TaW5Nb2 (I4/mmm), on the lattice of TaW5Mo2 by r2SCAN+SOC -> density of states within about 0.2 eV of the Fermi energy 0.416 states/eV per atom
ordered Ta₀.₄Nb₀.₆N (#187) by HSE06 hybrid DFT -> density of states within about 0.2 eV of the Fermi energy 0.027 states/eV per atom
Hf2ScN (P63/mmc) by r2SCAN meta-GGA -> density of states within about 0.2 eV of the Fermi energy 0.814 states/eV per atom
alpha-SnO, -3% uniaxial strain along [110] by DFT-LDA -> density of states within about 0.2 eV of the Fermi energy 0.085 states/eV per atom, energy difference ΔE with respect to the unstrained lattice 9.434 meV atom⁻¹, uniaxial stress σ (positive in tension) -5.952 GPa
BaAlZn₂ (#225) by WC (remark: doubtful) -> density of states within about 0.2 eV of the Fermi energy 0.360 states/eV per atom
Au₂SnSTe₂ (#156) by WC -> density of states within about 0.2 eV of the Fermi energy 0.510 states/eV per atom
Hf₄ON (#65), on the lattice of Hf4CN by rev-vdW-DF2 -> density of states within about 0.2 eV of the Fermi energy 0.411 states/eV per atom
VPd2 (Immm), -2.4% uniaxial strain along [001] by DFT-LDA -> density of states within about 0.2 eV of the Fermi energy 0.844 states/eV per atom, average electron speed at the Fermi level 3.999 10⁵ m/s
ZrCu₂Ga (#225), -1.5% uniaxial strain along [111] by SCAN+rVV10 -> density of states within about 0.2 eV of the Fermi energy 0.270 states/eV per atom, average electron speed at the Fermi level 8.146 10⁵ m/s, energy difference ΔE with respect to the unstrained lattice 0.830 meV atom⁻¹, uniaxial stress σ (positive in tension) -2.301 GPa
GeSiC (#156), -2% uniaxial strain along [0001] by DFT-LDA -> density of states within about 0.2 eV of the Fermi energy 0.183 states/eV per atom
L12 ZrPt3 (Pm-3m), +0.75% biaxial strain in the (001) plane by DFT (PBEsol) -> density of states within about 0.2 eV of the Fermi energy 0.151 states/eV per atom, average electron speed at the Fermi level 3.924 10⁵ m/s, energy difference ΔE with respect to the unstrained lattice 2.012 meV atom⁻¹, avg. in-plane stress (+ = tension) 2.668 GPa
MnPdNi₄ (#216) by PBEsol+SOC -> density of states within about 0.2 eV of the Fermi energy 1.242 states/eV per atom, largest on-site spin moment 3.627 Bohr magnetons, largest single-atom μ_orb (magnitude) 0.027 Bohr magnetons
TaPt (#63), +3% biaxial strain in the (010) plane by optB86b-vdW -> density of states within about 0.2 eV of the Fermi energy 0.821 states/eV per atom, average electron speed at the Fermi level 3.259 10⁵ m/s
IrCu₂ (#12) by WC -> density of states within about 0.2 eV of the Fermi energy 1.179 states/eV per atom
PbGe₄C (#156), on the lattice of SnGe4C by r2SCAN meta-GGA -> density of states within about 0.2 eV of the Fermi energy 0.200 states/eV per atom
HfCu₄ZnAl₂ (#123) by r2SCAN+SOC -> density of states within about 0.2 eV of the Fermi energy 0.301 states/eV per atom